binary-encounter-Bethe (BEB) theory on G0W0 levels//ωB97X-D3(BJ) predicts that gaseous c-C4H7F (name: fluorocyclobutane) (remark: not checked against measurements) has a peak position of the electron-impact ionization cross section of 83 eV.
binary-encounter-Bethe (BEB) theory on G0W0 levels//ωB97X-D3(BJ) gives gaseous B(tBu)Cl2 (name: (tert-butyl)dichloroborane) (remark: not checked against measurements) a peak position of the electron-impact ionization cross section of 72 eV.